First-principles data

A C atom (in C2H6Si; bonded to 3 H and Si; one of 2 alike) of reacted SiMe3Cl (split into C2H6Si (on Ru), CH3 (on Ru) and Cl (on Al and Ru)) on bare RuAl(110) (coverage 1.00 per nm²) was studied in r²SCAN+rVV10 (remark: other products may be lower), where its d(C–H) equals 1.09 Å, its d(C–Si) equals 1.89 Å and its perpendicular height above the outermost heavy atom of the adsorbate-free substrate equals 3.3 Å.

Within ωB97M-V//ωB97X-D3(BJ), the gas-phase electron-impact dissociative ionization e + TaH₅ → TaH₄⁺ + H + 2e (remark: not checked against measurements) is found to have a reaction threshold energy from thermochemistry at 0 K of 10.52 eV.

Within DFT (PBEsol), the polar o-phase of HfO₂ (Pca2₁) (stress-free, uniform polarization reversal with the polar and spacer layers swapping roles) (remark: not checked against measurements) is found to have a switched charge density along c divided by two (Ps) of 54.4 μC cm⁻².

the Hf + NH₃ dissociation channel of the isolated Hf(NH₃) molecule was studied in B2GP-PLYP-D3(BJ)//ωB97X-D3(BJ) (remark: not checked against measurements; an atom's spin-orbit lowering may be too small), where its bond dissociation energy at 0 K equals 0.60 eV.

Within DFT (PBEsol), the perovskite modification of BiAlO₃ (space group R3c, zero stress) (remark: not checked against measurements) is found to have a wavenumber of the lowest-lying optic mode at the Brillouin-zone centre (20-atom cell, no LO–TO splitting) of 57 1/cm and a frequency of the hardest optical Γ mode in the 20-atom cell with no LO-TO correction of 719 1/cm.

Within transition-state theory on rev-vdW-DF2//r²SCAN+rVV10, p-toluidine adsorbed on clean W(110) (cell footprint 1.13 nm², gas pressure set to 10 Pa) (remark: this method missed its lab check on desorption) is found to have a log10 of the equilibrium fractional coverage of the molecular (non-dissociated) precursor state at 250 °C, ignoring its reactions of 0.0.

interstitial hydrogen near the interfaces of Si₃N₄ with the two polar faces of GaN (Si₃N₄ side of interface 2 between N-polar GaN(0001̄) and amorphous Si₃N₄, depth 1.8 Å, coordinated by 1 N in the +1 charge state and 1 Si in the -1 state) was studied in TASK (remark: one site in one model; shallow levels aren't counted; its depth differs with its charge), where its preferred charge state in the p-type limit (Fermi level at the GaN VBM) equals 1 e and its stable defect charge state at EF = EC of GaN equals -1 e.

Within rev-vdW-DF2, the reaction BHF* → BH* + F* on Mo(110) (remark: not checked against measurements) is found to have a reaction energy for separately adsorbed reactants and products of 0.13 eV.